DFT results

Formula & Space group & System & Method & Remark & Lowest plasmon energy ħω_p (highest-conductivity or averaged polarization) [eV] \\
\hline
YReC & P4₂/mmc & - & r²SCAN+rVV10, for the best-conducting or the mean polarisation & - & 17.89 \\
Li₂SbBr₄ & I4/mmm & - & r²SCAN+rVV10, for the best-conducting or the mean polarisation & - & 2.62 \\
MgPtIn₂ & Fm3̄m & - & r²SCAN, for the best-conducting or the mean polarisation & - & 11.61 \\
CaCuSbAs & P4/nmm & wavelength: 633, thickness: 10 & PBEsol, for the best-conducting or the mean polarisation & - & 15.14 \\
SrAuZn & P6̄m2 & wavelength: 633, thickness: 10 & PBEsol, for the best-conducting or the mean polarisation & - & 3.97 \\
Hf2NBr2 & P-3m1 & - & r²SCAN+rVV10, for the best-conducting or the mean polarisation & - & 20.76 \\
Na₄Bi₂Te & I4/mmm & - & r²SCAN, for the best-conducting or the mean polarisation & - & 2.84 \\
Zr₃InC & Pm3̄m & wavelength: 450, thickness: 10 & PBEsol, for the best-conducting or the mean polarisation & - & 16.01 \\
Zr₂Se₃ & C2/c & - & r²SCAN, for the best-conducting or the mean polarisation & - & 19.45 \\
MgIn₂Te₃ & I4/mmm & - & r²SCAN+rVV10, for the best-conducting or the mean polarisation & - & 1.59 \\
ThNiSi & P6₃/mmc & - & r²SCAN, for the best-conducting or the mean polarisation & above a zero of ε1 at 0.34 eV that is too damped to count & 15.36 \\
Li₂ZnSb & F4̄3m & - & r²SCAN+rVV10, for the best-conducting or the mean polarisation & above a zero of ε1 at 1.03 eV that is too damped to count & 13.15 \\
MgZrS₂ & P4/mmm & wavelength: 633, thickness: 10 & PBEsol, for the best-conducting or the mean polarisation & - & 2.90 \\
MgAl₂Ge₃ & I4₁/amd & - & r²SCAN, for the best-conducting or the mean polarisation & - & 16.50 \\
NbSe2 & P63/mmc & wavelength: 633, thickness: 200 & r²SCAN, for the best-conducting or the mean polarisation & - & 20.58 \\
LiCuSb & F4̄3m & wavelength: 555, thickness: 10 & PBEsol, for the best-conducting or the mean polarisation & - & 2.41 \\